First-principles data

Within r²SCAN, Sc2CoB6 (space group Pbam) is found to have a DOS at EF of 0.24 per eV per atom.
Within r²SCAN, Mg4PdPtSi2 (space group P-6m2) is found to have a ρλ along the worst axis of 50.9 ×10⁻¹⁶ Ω m².
Within r²SCAN+rVV10, C14H15ClCuN2O7 (space group P-1) is found to have a C 2p electron count per atom (filled states) of 2.6, an occupied C 2p band centre relative to the VBM of -5.36 eV, an O 2p electron count per atom (filled states) of 4.7, an occupied O 2p band centre relative to the VBM of -3.91 eV, a Cl 3p electron count per atom (filled states) of 5.6 and an occupied Cl 3p band centre relative to the VBM of -1.58 eV.
FeOF (iron oxyfluoride) (space group I41/a) was studied in r²SCAN+U shifted to the HSE06 gap, where its refractive index perpendicular to the c axis at 589 nm equals 2.06 and its c-axis refractive index at 589 nm equals 2.07.
Sr5Ca24 (space group I-43m) was studied in r²SCAN, where its formation energy equals 0.03 eV per atom.
Within r²SCAN, Sr6MgZn (space group I4/mmm) is found to have an EFG tensor eigenvalue Vzz for Mg of 0.04 ×10²¹ V/m², an EFG tensor eigenvalue Vzz for Zn of 1.35 ×10²¹ V/m², an EFG asymmetry parameter η at the Zn site of 0.00, a modulus of the zinc nuclear quadrupole coupling e²Qq/h of 3.98 MHz and a Zn NQR frequency ν_NQR (highest line) of 1.20 MHz.
K3Sm(BO3)2 (space group Pnma) was studied in r²SCAN (remark: 4f levels left out), where its E_hull equals 0.0 meV/atom and its volumetric mass density equals 3.58 g/cm³.
Within r²SCAN, Li6FeN4 (space group P42/nmc) is found to have a bulk/shear modulus ratio of 1.18, a compressional wave velocity of 8.67 km/s, a shear wave velocity of 5.47 km/s, a Debye velocity of 6.02 km/s, a Debye temperature of 861 K and a glass limit of κ_lat of 2.5 W/(m K).
HoTiSi (space group P4/nmm) was studied in r²SCAN, where its elastic constant C11 equals 151 GPa, its elastic constant C12 equals 89.1 GPa, its elastic constant C13 equals 50.9 GPa, its elastic constant C33 equals 189 GPa, its elastic constant C44 equals 63.3 GPa and its elastic constant C66 equals 99.5 GPa.
Within r²SCAN shifted to the HSE06 gap, LaScTcO6 (space group C2) is found to have a calculated blueshift of the absorption onset from the bandgap of 0.04 eV, a direct absorption edge (α = 10 μm⁻¹) of 1.83 eV, a direct absorption coefficient at 589 nm of 16 per μm and an ideal solar cell efficiency for a 0.5 μm thick absorber with direct absorption only of 19.6 %.
Within r²SCAN, Mn6AlGe (space group Pm-3) is found to have a ħω_p of 2.14 eV, a root-mean-square Fermi velocity of 2.20 ×10⁵ m/s and a figure of merit ρ0λ of 25.5 ×10⁻¹⁶ Ω m².
Within r²SCAN, ScW (space group P4/nmm) is found to have a DOS at EF of 0.72 per eV per atom.